First-principles data

According to HSE06, Co4 Ni5 Pt1 (space group Amm2, No. 38) has a computed band gap of 0.00 eV.
According to B1WC, CH3F2NOS (space group P-1, No. 2) (under 0.5 GPa pressure) has a computed band gap of 6.90 eV.
According to SCAN, Ba3 Bi1 O1 (space group Pm-3m, No. 221) ((111) biaxial strain, ε = +1%) has a computed band gap of 0.00 eV.
At the RPA@r2SCAN level, H6 Sn1 Zn1 (space group R-3, No. 148) (remark: doubtful: it includes the strain energy of another functional's geometry) shows a formation energy of 0.42 eV/atom.
According to PBEsol, Ag1 Cu2 Zn1 (space group P4/mmm, No. 123) has a bulk modulus of 138 GPa.
According to rev-vdW-DF2, Nd1 S3 (space group Cmcm, No. 63) (under 1 GPa pressure) has a lattice constant a of 3.737 Å, a lattice constant b of 22.98 Å, a lattice constant c of 3.737 Å, a density of 4.976 g/cm³, a mean distance to the nearest neighbour of 2.706 Å and a shortest distance from Nd to its first shell of neighbours of 2.769 Å.
According to PET-OMat-S (machine-learned potential), Ga1 Ge2 Li1 Rh4 (space group P4/mmm, No. 123) has an elastic constant C44 of 66.93 GPa, a Poisson's ratio (Hill average) of 0.338, a longitudinal speed of sound in a polycrystal of 5.062 km/s, a transverse speed of sound in a polycrystal of 2.506 km/s and an elastic Debye temperature of 350.6 K.
At the r²SCAN level, Hg1 Pb2 S4 Sn1 (space group Cmmm, No. 65) shows a computed band gap of 0.00 eV.